First-principles data

bare W(110), reaction HfCl4 → HfCl3* + Cl* at a full inhibitor layer of CF3C2H4SH (bound by CF3C2H4SH → C3H4SF3* + ½ H2; 6.1 per nm²), 1.48 nm² cell; r2SCAN+rVV10 (remark: not checked against measurements; a higher saddle may lie on the way; an inhibitor lifts off the surface, over an unknown barrier; from a constrained structure, not a true saddle; includes a rearrangement of the surface; the inhibitors move aside, over an unknown barrier; the top may be a constrained point on the way into the layer); transition-state energy (relative to the separated reactants): 2.46 eV; shift of the transition-state energy by the inhibitor (inhibited less uninhibited surface, each at its best site): 5.48 eV